First-principles data

Al5Zn3Sr2 (P-4m2)
functional: PET-MAD-S 1.6 (machine-learned potential)
formation energy: -0.29 eV/atom

BiMg2Ba4AsSb2 (Pm)
functional: DFT-PBEsol
electron effective mass: 0.42 m_e

NbTa3 (Immm), at 8 GPa
functional: LDA (VWN)+SOC
density of states within about 0.2 eV of the Fermi level: 1.374 states/eV per atom
mean Fermi velocity: 4.325 10⁵ m/s

Ca4RbKCs2Sb4 (I4mm), -1.5% [100] uniaxial strain
functional: DFT (r2SCAN)
volume: 41.7 Å³/atom

TaSnGe2 (P3m1)
functional: DFT (r2SCAN)
density: 7.798 g/cm³
mean distance to the nearest neighbour: 2.618 Å
lattice constant a: 4.323 Å
lattice constant c: 17.57 Å
mean distance from the Ta site to its 4 nearest neighbours: 2.618 Å

Al4CO4 (Cmc2_1), +2% strain along [010], no Poisson relaxation
functional: DFT (r2SCAN)
static dielectric constant: 6.0

Hf4AsGaN2 (P-6m2)
functional: PET-MAD-S 1.6 (machine-learned potential)
formation energy: -1.30 eV/atom

HgCd2MgSe4 (Pmm2)
functional: DFT (r2SCAN)
remark: without LO-TO splitting
highest zone-center phonon: 283 cm-1

Sc2GeO (P6_3/mmc)
functional: hybrid DFT (HSE06)
volume: 14.9 Å³/atom

Ga2Zr (P6/mmm)
functional: r²SCAN+SOC
remark: doubtful
mean Fermi velocity: 4.741 10⁵ m/s

GaSnTlF6 (P3)
functional: HSE06+BSE
binding energy of the lowest direct exciton: 0.916 eV
energy of the lowest bright exciton: 4.401 eV
refractive index at 589 nm with excitons: 1.906

Fe2Pb2OS2F2 (I4/mmm)
functional: HISS
magnetic moment: 0.89 μB/atom

LiGeNO (R3m)
functional: SCAN+rVV10
remark: doubtful: the cell isn't fully relaxed
hole mass (harmonic mean over directions): 1.258 m_e

PtIr (P4/mmm)
functional: hybrid DFT (HSE06)
remark: doubtful: it includes the strain energy of another functional's geometry
formation energy: 0.14 eV/atom

SrCaCdAsSb (Cmc21), +2% uniaxial strain along [100]
functional: hybrid DFT (HSE06)
volume: 29.9 Å³/atom

ZnPdZr4 (P4/mmm)
functional: SOGGA
formation energy: -0.35 eV/atom

Sn2TeSe6 (C2/m)
functional: DFT (LDA)
volume: 25.5 Å³/atom

Sn2La6ON (Fm-3m)
functional: DFT (r2SCAN)
formation energy: -1.43 eV/atom

Al4AsSb3 (P-4m2), -1% [100] uniaxial strain
functional: TPSS
energy relative to the unstrained cell: 0.765 meV/atom
uniaxial stress, positive in tension: -0.857 GPa

BeZnSnSiAs4 (I-4)
functional: DFT (r2SCAN)
hole mass (harmonic mean over directions): 0.172 m_e
highest zone-centre vibration of the computed cell: 483.7 cm⁻¹
energy of mixing from Be2SnSiAs4 and Zn2SnSiAs4 in the I-4 structure: 19.11 meV/atom

Cd2SrH6 (P-31m)
functional: DFT-PBEsol
hole mass (harmonic mean over directions): 0.420 m_e
shear modulus (Hill average): 9.36 GPa
Young's modulus (Hill average): 25.98 GPa
elastic constant C11: 66.58 GPa
elastic constant C12: 39.86 GPa
elastic constant C13: 25.39 GPa

AlGaIn3P5 (Imm2)
functional: DFT (r2SCAN)
lattice constant a: 4.042 Å
lattice constant b: 4.042 Å
lattice constant c: 28.75 Å
density: 4.215 g/cm³
mean distance to the nearest neighbour: 2.452 Å

AlGa7N5As3 (P3m1)
functional: DFT (r2SCAN)
elastic constant C33: 261.6 GPa
elastic constant C44: 57.28 GPa
Poisson's ratio (Hill average): 0.287
Vickers hardness (empirical estimate): 9.103 GPa
longitudinal speed of sound in a polycrystal: 6.005 km/s
transverse speed of sound in a polycrystal: 3.284 km/s

A15 Cr3Ge, (001) plane strained biaxially by -3%, remaining dimensions unchanged
functional: DFT (r2SCAN)
density of states within about 0.2 eV of the Fermi level: 0.678 states/eV per atom
energy relative to the unstrained cell: 44.39 meV/atom
mean in-plane stress, positive in tension: -21.81 GPa